crystal & symmetry & functional & result \\
\hline
triclinic C22H26N4O4 & P-1 & r2SCAN + spin-orbit coupling & spin splitting of the valence band 0.00 meV; linear spin-splitting coefficient for holes 0.00 eV Å; conduction-band spin splitting 0.00 meV; k-linear conduction-band spin-splitting coefficient 0.00 eV Å \\
K2GeSi6O15 & Cc & r2SCAN + spin-orbit coupling & spin splitting of the valence band 1 meV; conduction-band spin splitting 0.00 meV \\
monoclinic Tl2Cu2ZrSe4 & C2/m & r2SCAN + spin-orbit coupling & spin splitting of the valence band 0.00 meV; linear spin-splitting coefficient for holes 0.00 eV Å; conduction-band spin splitting 0.00 meV; k-linear conduction-band spin-splitting coefficient 0.00 eV Å \\
monoclinic C12H9Cl2N5OZn2 & C2/c & r2SCAN + spin-orbit coupling & spin splitting of the valence band 0.00 meV; linear spin-splitting coefficient for holes 0.00 eV Å; conduction-band spin splitting 0.00 meV; k-linear conduction-band spin-splitting coefficient 0.00 eV Å \\